Calculated properties

crystal & symmetry & system & method & remark & result \\
\hline
CrHf$_{3}$N$_{4}$ & R-3m & - & rMS-RPBEl & - & average DOS within approximately ±0.2 eV of the Fermi level 0.249 states/eV per atom; DOS spin polarization near E$_{F}$ -24.14 %; maximum atom-resolved spin moment 2.132 μ_B \\
C6H8N8O8 & C2/m & at 4.5 GPa & rVV10 & - & electron effective mass m* 1.25 m0 \\
HfTiVN4 & Cmc21 & - & PET-OMat-S (machine-learned potential) & - & bulk elastic modulus 197 GPa \\
Ru$_{3}$Si & Fm-3m & - & TASK & - & net magnetization 0.82 Bohr magnetons per atom \\
HfTiCN & P4/mmm & - & PBEsol & doubtful: two programs disagree under PBEsol; without LO-TO splitting & highest optical phonon frequency at Γ 649 cm⁻¹ \\
AgLi$_{2}$F$_{3}$ & P-3m1 & at 3 GPa & EV93 & - & electron effective mass m* 1.19 m0 \\
Pb$_{2}$HfCaO$_{6}$ & P4mm & - & r²SCAN & - & theoretical band gap E$_{g}$ 1.39 eV \\
KNaZn3O4 & Cm & - & PBEsol & - & electron effective mass m* 0.25 m0 \\
ordered TaSi$_{0.5}$Ge$_{0.5}$ & Pmmm & - & rev-vdW-DF2 & - & average DOS within approximately ±0.2 eV of the Fermi level 0.428 states/eV per atom; mean magnitude of the group velocity on the Fermi surface 8.009 10⁵ m/s \\
NbTi$_{2}$Sb & Ama2 & - & r²SCAN & - & largest Ti–ligand distance in the first coordination shell 3.326 Å \\
Cr$_{2}$CdGeO$_{6}$ & R3 & - & PBEsol & - & net magnetization 0.60 Bohr magnetons per atom \\
ordered Hf$_{2}$In$_{0.5}$Ga$_{0.5}$ & C2/m & on the lattice of Ti4InGa & r²SCAN & - & mean NN distance 2.771 Å; mean Hf-site bond distance (CN = 12) 2.928 Å \\